- Nb₄Ru [I4/m]: r2SCAN+SOC mean density of states in a window of roughly ±0.2 eV centred on EF 0.636 states/eV per atom
- Sc4AsP2Te [Cmmm]: r2SCAN+SOC mean density of states in a window of roughly ±0.2 eV centred on EF 0.258 states/eV per atom
- CoIn₂Sc₃ [P4/mmm], +2.4% biaxial strain in the (110) plane: HSE06 hybrid DFT mean density of states in a window of roughly ±0.2 eV centred on EF 0.266 states/eV per atom, largest local magnetic moment (spin contribution) 1.831 μB, mean in-plane normal stress in the tension-positive convention 3.472 GPa
- PtS₂Se₂Ti [P3̄m1], at 1.5 GPa: BEEF-vdW mean density of states in a window of roughly ±0.2 eV centred on EF 0.182 states/eV per atom
- TiTaNb2 [F-43m]: DFT-LDA mean density of states in a window of roughly ±0.2 eV centred on EF 1.719 states/eV per atom, Fermi velocity averaged over the Fermi surface 4.285 10⁵ m/s
- HfPt₂ [I4/mmm]: HSE06 hybrid DFT mean density of states in a window of roughly ±0.2 eV centred on EF 0.408 states/eV per atom, Fermi velocity averaged over the Fermi surface 5.134 10⁵ m/s
- Sr2Cd4AlInSi2 [C2], on the lattice of Sr2Zn4AlInSi2: HSE06 hybrid DFT mean density of states in a window of roughly ±0.2 eV centred on EF 0.182 states/eV per atom
- ordered Ge₀.₇₅Sn₀.₂₅ [P3m1]: HSE06 hybrid DFT mean density of states in a window of roughly ±0.2 eV centred on EF 0.122 states/eV per atom
- Fe₄W [I4/mmm]: HSE06 hybrid DFT mean density of states in a window of roughly ±0.2 eV centred on EF 0.446 states/eV per atom, electron spin polarization in an energy window around EF -18.11 %, largest local magnetic moment (spin contribution) 3.064 μB
- antiperovskite Mn₄N: mBEEF mean density of states in a window of roughly ±0.2 eV centred on EF 0.907 states/eV per atom, electron spin polarization in an energy window around EF -70.12 %, largest local magnetic moment (spin contribution) 3.921 μB [measured: ordered moment 3.53 μB (antiperovskite, powder, for Mn, 300 K, corner site Mn(I), neutron diffraction)]
- In₃Zr [I4/mmm], +1.2% biaxial strain in the (001) plane: r2SCAN meta-GGA mean density of states in a window of roughly ±0.2 eV centred on EF 0.359 states/eV per atom, Fermi velocity averaged over the Fermi surface 6.427 10⁵ m/s, ΔE vs. the undeformed cell 3.938 meV atom⁻¹, mean in-plane normal stress in the tension-positive convention 2.184 GPa
- Ti2GaN [R-3m], at 10 GPa: rev-vdW-DF2 mean density of states in a window of roughly ±0.2 eV centred on EF 0.379 states/eV per atom, Fermi velocity averaged over the Fermi surface 3.566 10⁵ m/s
- Y4AsBiSb2 [Cmmm]: WC mean density of states in a window of roughly ±0.2 eV centred on EF 0.153 states/eV per atom
- C₂SeTeZr₄ [P6̄m2]: WC mean density of states in a window of roughly ±0.2 eV centred on EF 0.226 states/eV per atom
- PSiTe₂Ti₂ [P4̄m2]: rVV10 mean density of states in a window of roughly ±0.2 eV centred on EF 0.352 states/eV per atom, G_Hill 31.54 GPa, E_Hill 78.62 GPa, C11 161.2 GPa, C12 37.14 GPa, C13 20.73 GPa
- LiCaRuGa3 [R3m]: HISS+SOC mean density of states in a window of roughly ±0.2 eV centred on EF 0.384 states/eV per atom
- CaAg2In [Fm-3m], at 1.5 GPa: DFT-LDA mean density of states in a window of roughly ±0.2 eV centred on EF 0.436 states/eV per atom, Fermi velocity averaged over the Fermi surface 8.132 10⁵ m/s
- MoN [P6₃/mmc], -2.4% biaxial strain in the (11-20) plane: DFT (PBEsol) mean density of states in a window of roughly ±0.2 eV centred on EF 0.375 states/eV per atom, ΔE vs. the undeformed cell 29.37 meV atom⁻¹, mean in-plane normal stress in the tension-positive convention -20.25 GPa
- AuGe₂La [R3̄m]: DFT (PBEsol) mean density of states in a window of roughly ±0.2 eV centred on EF 0.251 states/eV per atom, Fermi velocity averaged over the Fermi surface 5.434 10⁵ m/s, G_Hill 35.63 GPa, E_Hill 94.72 GPa, C11 162.5 GPa, C12 72.84 GPa
- Mo₂V₅ [I4/mmm]: HSE06 hybrid DFT mean density of states in a window of roughly ±0.2 eV centred on EF 0.928 states/eV per atom
- AgGaSe₂ [R3̄m]: DFT-LDA mean density of states in a window of roughly ±0.2 eV centred on EF 0.074 states/eV per atom
- PdPt₇ [Fm3̄m]: TM (remark: doubtful) mean density of states in a window of roughly ±0.2 eV centred on EF 1.834 states/eV per atom
- GeSc₂Zn₃ [R3̄m]: DFT (PBEsol) mean density of states in a window of roughly ±0.2 eV centred on EF 0.710 states/eV per atom, G_Hill 56.26 GPa, E_Hill 140.9 GPa, C11 175.8 GPa, C12 62.46 GPa, C13 61.22 GPa
- AgP₂PdSr₂ [P6̄m2]: HSE06 hybrid DFT mean density of states in a window of roughly ±0.2 eV centred on EF 0.167 states/eV per atom